[DFT-PBE] TiCrB (P-62m, No. 189), lattice fixed to that of TiCrP: avg. NN distance rNN = 2.403 Å, mean first-shell distance at the B site = 2.452 Å
[DFT-PBE] PdAu2Ag2Sb (P-4m2), +4.5% shear strain between [110] and [001]: density of states N(E) averaged over approximately EF ± 0.2 eV = 0.411 states/eV per atom
[DFT-PBEsol] Pb3Ti2SiO9 (P4/mmm, No. 123): E_form = -2.26 eV atom⁻¹
[revPBE] Nb2CrSi6 (C222): cell volume per atom = 14.0 Å³ per atom
[PBE+U] Mn2Bi2Rh2O9 (Pbam, No. 55): cell volume per atom = 13.9 Å³ per atom
[DFT-PBEsol] RuCo5 (Amm2, No. 38), (100) biaxial strain, ε = +3%: magnetic moment = 1.16 μB per atom
[DFT-PBEsol] Pt4Ni2Ge2Si (Amm2, No. 38): cell volume per atom = 13.9 Å³ per atom
[MACE-MPA-0 (machine-learned potential)] CaCdZnS3 (P3m1, No. 156): minimum optical phonon frequency ω_min at the Γ point (imaginary modes negative) = 28.19 1/cm
[PET-OMat-S (machine-learned potential)] RuNi2Ge6 (P-3m1, No. 164): bulk elastic modulus = 112 GPa
[DFT-PBEsol] SiO2 (C2/c), -2.25% biaxial strain in the (001) plane: energy difference ΔE with respect to the unstrained lattice = 3.554 meV/atom, avg. in-plane stress (+ = tension) = -1.996 GPa
[DFT-r2SCAN] MgCu2-type BaRh2: cell volume per atom = 20.7 Å³ per atom
[DFT-PBE] TiGe (F-43m, No. 216): E_form = 0.42 eV atom⁻¹